{"formula": "PtAuAgZn", "sg": "P4mm, no. 99", "xc": "PET-MAD-S 1.6 (machine-learned potential)", "lowest Γ-point phonon frequency excluding acoustic modes (imaginary reported as negative) [cm^-1]": 57.24}
{"formula": "Sr2InSi", "sg": "Amm2, no. 38", "xc": "DFT-HSE06", "lowest Γ-point phonon frequency excluding acoustic modes (imaginary reported as negative) [cm^-1]": 84.18}